Formula & Symmetry & Method & Result \\
\hline
monoclinic PbTcP$_2$O$_8$ & C2/m & r²SCAN & Tc spin moment magnitude (with SOC) 1.67 μ_B \\
orthorhombic MnHf$_3$N & Cmcm & r²SCAN & Mn spin moment magnitude (with SOC) 3.45 μ_B \\
Ba2AcPuO6 & P21/c & r²SCAN & Pu spin moment magnitude (with SOC) 2.58 μ_B \\
Ce2BiI2 & R-3m & r2SCAN+rVV10 & Ce spin moment magnitude (with SOC) 1.13 μ_B \\
monoclinic MnTlSbS$_3$ & P2$_1$/m & r2SCAN+rVV10 & Mn spin moment magnitude (with SOC) 4.00 μ_B \\
PuHCl & R-3m & r2SCAN+rVV10 & Pu spin moment magnitude (with SOC) 4.25 μ_B \\
Cs2PuBr2Cl4 & I4/mmm & r2SCAN+rVV10 & Pu spin moment magnitude (with SOC) 3.87 μ_B \\
RbTl2VCl6 & R-3 & r2SCAN+U+rVV10 & V spin moment magnitude (with SOC) 1.75 μ_B; total spin magnetic moment with spin-orbit coupling 2.00 μB per formula unit \\
tetragonal Pt$_6$MnW & P4/mmm & r²SCAN & Mn spin moment magnitude (with SOC) 4.23 μ_B \\
BiAm3O3 & C2/m & r²SCAN & Bi spin moment magnitude (with SOC) 0.18 μ_B; total spin magnetic moment with spin-orbit coupling 18.08 μB per formula unit \\
Tl3LaPu2Te6 & C2/m & r2SCAN+rVV10 & Pu spin moment magnitude (with SOC) 4.80 μ_B \\
cubic Fr$_2$MnFeC$_6$N$_6$ & Fm-3m & r²SCAN & Mn spin moment magnitude (with SOC) 4.23 μ_B; total spin magnetic moment with spin-orbit coupling 5.00 μB per formula unit \\